First-principles data

compound & system & functional & remark & areal density of contacts from the film's Hf to the electrode's La [per nm²] & shortest length of contacts from the film's Hf to the electrode's La [Å] & mean length of contacts from the film's Hf to the electrode's La [Å] \\
\hline
a shorted capacitor of polar (Pca21) Hf0.5Zr0.5O2 (001) between LaO-ended LaNiO3(001) electrodes & 8 cation planes thick, ordered alloy, cubic perovskite LaNiO3 strained to fit the film, abrupt single-domain model, polarization counted from cubic fluorite, at the interface that the polarization points toward & r²SCAN+rVV10 & not checked against measurements; the electrode is strained by up to 6.2%; an electrode reconstructed & 15.1 & 3.61 & 3.67 \\